First-principles data

According to BEEF-vdW, rhombohedral Sr$_{2}$PAt (space group R$\bar{3}$m) has a calculated bandgap of 1.81 eV.
According to LDA, the (100) surface plane of tetragonal LaIr$_{2}$Ge$_{2}$ (space group P4/nmm) (4.3 Å thick layer) (remark: doubtful: it includes the strain energy of another functional's geometry) has a specific surface energy of 1.53 J m⁻².